First-principles data

[r²SCAN] hcp Ru(0001) / 2.4 O atoms per nm² / CsCl-type NiAl(110) junction, bottom-up, matched 13:7 in-plane cells, ≤ 1.1% lattice strain, aligned close-packed directions (remark: an idealized interface; a lower structure may exist): electrons lost per unit area by the O (Bader analysis, negative if gained) = -4.3 e/nm²
[r²SCAN] (111)-oriented CoSi2–O–CoSi2 sandwich with Si-terminated CaF2-structure leads and 8.2 interlayer atoms per nm², stacking from bottom to top, close-packed rows parallel, leads aligned (remark: an idealized interface; a lower structure may exist): electrons lost per unit area by the O (Bader analysis, negative if gained) = -13.8 e/nm²
[r²SCAN] the MnP-type PtSi(010) / 3 O atoms per nm² / MnP-type PtSi(010) junction, listed from the bottom up, close-packed rows parallel (remark: an idealized interface; a lower structure may exist): electrons lost per unit area by the O (Bader analysis, negative if gained) = -5.2 e/nm²
[r²SCAN] CsCl-type RuAl(110)/28.6 O atoms per nm²/CsCl-type RuAl(110) junction, sequence from the lowest layer up, close-packed atomic rows parallel to each other (remark: an idealized interface; a lower structure may exist): electrons lost per unit area by the O (Bader analysis, negative if gained) = -50.4 e/nm²
[r²SCAN] (111)-oriented NiSi2–O–NiSi2 sandwich with Si-terminated CaF2-structure leads and 3.2 interlayer atoms per nm², listed bottom first, close-packed rows parallel across the junction, the two leads twinned (remark: an idealized interface): electrons lost per unit area by the O (Bader analysis, negative if gained) = -5.4 e/nm²
[r²SCAN] the Mo-terminated A15 Mo3Al(001) / 8.2 O atoms per nm² / AlMo2-terminated A15 Mo3Al(001) junction, listed from the bottom up, close-packed rows parallel (remark: an idealized interface; a lower structure may exist): electrons lost per unit area by the O (Bader analysis, negative if gained) = -12.1 e/nm²
[r²SCAN] C11b-MoSi2(110)/O (2.8 nm⁻²)/C11b-MoSi2(110) stack, sequence from the lowest layer up, close-packed atomic rows parallel to each other (remark: an idealized interface): electrons lost per unit area by the O (Bader analysis, negative if gained) = -4.8 e/nm²
[r²SCAN] the bcc Mo(110) / 15.5 O atoms per nm² / hcp Ru(0001) junction, listed from the bottom up, matched at 14:15 surface cells, strained by up to 1.4%, each crystal's close-packed rows turned from the last one's by 11° (remark: an idealized interface; a lower structure may exist): electrons lost per unit area by the O (Bader analysis, negative if gained) = -18.4 e/nm²